According to ωB97M-V//ωB97X-D3(BJ), gaseous MgMe(NH2) (name: amido(methyl)magnesium) (remark: the ion is at best metastable) has a contribution of magnesium 3s atomic orbitals to the molecular orbital holding the excess electron in the relaxed anion of 44 %, a contribution of carbon 2p atomic orbitals to the molecular orbital holding the excess electron in the relaxed anion of 6 %, a contribution from outside the free atoms' occupied shells to the extra electron's orbital in the optimised anion of 42 % and a root-mean-square orbital radius r_rms of the excess electron (relaxed anion) of 3.2 Å.
According to r2SCAN+rVV10, the etch step (*O)4Si + HF(g) + NH3(g) → (*O)3SiF + *OH + NH3(g) (HF breaking the Si-O back bond, with NH3 as the proton's relay) on bare α-quartz SiO2(0001), closed by siloxane bridges (1.44 nm² cell) (remark: one edge is a state of the slab's back; the saddle covers only part of the step) has a computed energy gap E_g of the thin slab with its surface states at the transition state of 6.18 eV.
According to transition-state theory on r2SCAN+rVV10, butylamine adsorbed on clean (111) facet of Cu (0.88 nm² cell, gas at 10 Pa) has a log10(equilibrium coverage) of the molecularly adsorbed species at 250 °C, as a fraction of sites and with reactions neglected of -2.0.
At the HSE06 on r2SCAN geometries level, a Zn atom (bonded to 5 O; 2.76 Å from the defect) at interstitial H (charge +1; as a hydroxyl; nearest metals Ga at 2.4 Å, In at 2.5 Å, Zn at 2.8 Å, Ga at 2.9 Å and In at 3.4 Å) in amorphous In-Ga-Zn-O (In:Ga:Zn = 2:2:1) (remark: such values missed their lab check; a learned potential made the glass) shows an electric quadrupole interaction constant C_Q(⁶⁷Zn) of -22.1 MHz.
At the B3LYP-D4/C-PCM level, the intermediate in the aqueous cleavage of the Si-C bond of Si(OH)3-CH2SiH3 (a cluster model of SiC or SiCO) by F⁻ (1 further explicit water, etchant at 1 mol/L, associative path; at this point: adduct) shows a d(Si–C) for the bond to the leaving group of 1.885 Å, a new Si–F bond length of 1.800 Å and an angle between the newly formed bond and the leaving-group bond of 90 °.
At the ωB97M-V/SMD//B3LYP-D4 level, the wet-etch step in which aqueous H3O⁺ hydrolyzes the Si-C bond of a Si(OH)3-CH2SiH3 cluster representing SiC or SiCO (1 further explicit water, etchant at 1 mol/L, dissociative path) (remark: this method missed its lab check; no saddle was found, so a constrained structure stands in for it; with so few waters the separated reactants lie too high, so the etchant seems too reactive) shows a Gibbs energy of the second transition state relative to the separated reactants (Si-C breaks, 25 °C) of 141.6 kJ/mol and a ΔG(isolated reactants → TS3) at 25 °C with the Si-O bond forming in TS3 of 117.8 kJ/mol.
At the optB88-vdW//rev-vdW-DF2 level, the reaction Rh(PF3)* → Rh* + PF3* on Si-terminated MnP-type RhSi(011) (axes b < a < c) (remark: the same calculation in rev-vdW-DF2 missed its lab check) shows a barrier height from the adsorbed reactant to the transition state of 1.47 eV.
At the PW6B95-D3(BJ)//ωB97X-D3(BJ) level, the entrance-channel complex of the gas-phase PtCl2(CO) + CH3OH → PtH(CH3O)Cl2(CO) oxidative addition (singlet) (remark: not checked against measurements) shows a ΔH_298 with respect to the isolated reactants of -140.7 kJ/mol.